Computed values

formula, space group, method, effective e_33 along the optimum direction [C/m²], maximum longitudinal piezoelectric coefficient d_33* [pC/N], largest shear component of the piezoelectric strain tensor [pC/N], magnitude of the hydrostatic piezoelectric coefficient d_h [pC/N], largest longitudinal piezoelectric voltage constant [mV m/N], highest thickness coupling coefficient k_t² [%]
Hf₇CeO₁₆, P1, r2SCAN meta-GGA, 1.77, 4.8, 7.6, 7.8, 21.4, 4.1
Y₃GeO₇, C222₁, r2SCAN and HSE06, 0.07, 0.5, 2.4, 0.0, 3.0, 0.0
RhCoSrO₆, P1, r2SCAN+U and HSE06, 0.21, 2.5, 9.0, 1.4, 13.7, 0.1
Sc₂Zn₂O₅, R3m, r2SCAN meta-GGA, 0.16, 0.9, 1.3, 0.1, 6.7, 0.1